Computed values

DFT-r2SCAN predicts that an O atom (bonded to 2 In and 2 Zn; 2.86 Å from the defect) at an O vacancy holding two H (charge 0; as two H on metals; the missing O was bonded to 2 Ga and 1 Zn; nearest metals Zn at 1.8 Å, Ga at 2.0 Å, Ga at 2.2 Å, In at 3.6 Å and Zn at 3.7 Å) in a-InGaZnO4 model prepared by cooling at 270 K/ps (remark: not checked against measurements; a learned potential made the glass; includes a lasting rearrangement of the glass; with the core hole its sign may differ) has an initial-state contribution to the O 1s binding energy shift from the average over O atoms in the defect-free film of 0.02 eV and an O 1s BE shift (initial state only, same atom, defective minus pristine) of -0.12 eV.